With r2SCAN+rVV10, we obtain for monoclinic C8H12N12 (P2_1/c, No. 14) an E_f of 0.18 eV/atom.
With DFT-r2SCAN, we obtain for V2PdPt9 (P4/mmm) an E_f of -0.40 eV/atom.
Calculations on hexagonal Ti4ZnGeC2 (P-6m2, No. 187) with DFT-r2SCAN yield an E_f of -0.76 eV/atom.
With DFT-r2SCAN, we obtain for tetragonal BaNiRuAs2 (I-4m2, No. 119) an E_f of -0.74 eV/atom.
With DFT-r2SCAN, we obtain for orthorhombic Pt2CoGe (Fmmm, No. 69) an E_f of -0.24 eV/atom.
With DFT-r2SCAN, we obtain for orthorhombic La3Cu2Zn2Si4 (Immm, No. 71) an E_f of -0.66 eV/atom.
Calculations on Mn3CrTe4 (P-3m1) with DFT-r2SCAN yield an E_f of -0.48 eV/atom.
Calculations on orthorhombic NaCu2SnF8 (Cmmm, No. 65) with DFT-r2SCAN yield an E_f of -2.27 eV/atom.
With DFT-r2SCAN, we obtain for Y6TcO12 (R-3) an E_f of -3.40 eV/atom.
With DFT-r2SCAN, we obtain for monoclinic NiRuSb4 (P2/m, No. 10) an E_f of -0.21 eV/atom.
With DFT-r2SCAN, we obtain for tetragonal Np2Zr2O5Se2 (I4/mmm, No. 139) an E_f of -3.17 eV/atom.
With DFT-r2SCAN, we obtain for monoclinic Hf4Rh2In5 (P2/m, No. 10) an E_f of -0.52 eV/atom.
Calculations on cubic ZrRuRhGa (F-43m, No. 216) with DFT-r2SCAN yield an E_f of -0.84 eV/atom.
Calculations on Rb4BeH6 (Cm) with DFT-r2SCAN yield an E_f of -0.27 eV/atom.
With DFT-r2SCAN, we obtain for hexagonal Hf2CTe (P6_3/mmc, No. 194) an E_f of -0.94 eV/atom.
Calculations on orthorhombic Ca3Pd3Cu2 (Cmcm, No. 63) with DFT-r2SCAN yield an E_f of -0.47 eV/atom.
Calculations on orthorhombic La2AgAl (Pmm2, No. 25) with DFT-r2SCAN yield an E_f of -0.32 eV/atom.
With r2SCAN+rVV10, we obtain for triclinic C15H8OCl4 (P1, No. 1) an E_f of -0.08 eV/atom.
Calculations on Rh3IrB3 (R-3) with DFT-r2SCAN yield an E_f of -0.31 eV/atom.
With DFT-r2SCAN, we obtain for orthorhombic MgRu2Ge (Cmcm, No. 63) an E_f of -0.17 eV/atom.
Calculations on Li3Ce2NpSe6 (C2/m) with DFT-r2SCAN yield an E_f of -1.87 eV/atom.
Calculations on monoclinic Y6ScIn2 (C2/m, No. 12) with DFT-r2SCAN yield an E_f of -0.27 eV/atom.
With DFT-r2SCAN, we obtain for tetragonal Ca2AgZn7 (P-4m2, No. 115) an E_f of -0.23 eV/atom.
Calculations on α-EuB3O6 with DFT-r2SCAN yield an E_f of -2.79 eV/atom.